Computed values

compound	symmetry	functional	result
MgPd2F8	C2/m	DFT (r2SCAN)	average Bader volume of Mg 4.6 Å³; average Bader volume of Pd 12.4 Å³; average Bader volume of F 13.3 Å³
CuAu-ordered CuInTe2	No. 115	r2SCAN+rVV10	average Bader volume of Cu 17.2 Å³; average Bader volume of In 24.6 Å³; average Bader volume of Te 38.8 Å³
Ag3BiO3	I41	DFT (r2SCAN)	average Bader volume of Ag 18.4 Å³; average Bader volume of Bi 19.2 Å³; average Bader volume of O 12.4 Å³
yttrium copper sulfide YCuS2	No. 10	DFT (r2SCAN)	average Bader volume of Y 14.1 Å³; average Bader volume of Cu 13.7 Å³; average Bader volume of S 27.0 Å³